[DFT (LDA)] YAgSe2 in P-3m1, (11-20) surface, 4.0 Å film: E_vac − E_CBM = 4.27 eV
[DFT (LDA)] ScBN2 in P3m1, (11-20) surface, 6.1 Å film: E_vac − E_CBM = 1.84 eV
[DFT-r2SCAN] HfGeO4 in P21212, (010) surface, 10.0 Å film: E_vac − E_CBM = 3.23 eV
[DFT-r2SCAN] trigonal Cs2ThI6 in No. 164, (0001) surface plane, thickness t = 13.7 Å: E_vac − E_CBM = 2.63 eV